Simulation summary

- WMoO6 [No. 6]: SG4 hole mass (harmonic mean over directions) 1.733 m_e
- K2TlPO4 [No. 121]: MS0 (remark: doubtful) hole mass (harmonic mean over directions) 5.085 m_e
- K5H4F [No. 71]: PBEsol hole mass (harmonic mean over directions) 1.556 m_e, shear modulus (Hill average) 12.33 GPa, Young's modulus (Hill average) 29.89 GPa, Poisson's ratio (Hill average) 0.212, longitudinal speed of sound in a polycrystal 4.431 km/s
- K4Pd2Te3Se [No. 8]: SCAN+rVV10 (remark: doubtful) hole mass (harmonic mean over directions) 1.621 m_e
- TeSe3O8 [No. 6]: rev-vdW-DF2 hole mass (harmonic mean over directions) 2.052 m_e, median energy of the optical transitions 6.098 eV
- CaIn2PbBr6 [R3]: LDA hole mass (harmonic mean over directions) 2.384 m_e
- MgPbBr4 [No. 10]: TASK hole mass (harmonic mean over directions) 1.009 m_e
- Ta2NbVO10 [No. 115]: r2SCAN (remark: doubtful) hole mass (harmonic mean over directions) 1.713 m_e
- CsKO [C2/m]: HISS+SOC (remark: doubtful) hole mass (harmonic mean over directions) 5.863 m_e
- Cs5AgBr4 [No. 139]: PBEsol hole mass (harmonic mean over directions) 0.591 m_e, shear modulus (Hill average) 5.11 GPa, Young's modulus (Hill average) 13.29 GPa, elastic constant C11 17.74 GPa, elastic constant C12 12.55 GPa
- Pb4Cd2Te3Se3 [No. 5]: HSE06 hole mass (harmonic mean over directions) 0.314 m_e
- ZnGeO3 ilmenite: HSEsol hole mass (harmonic mean over directions) 1.882 m_e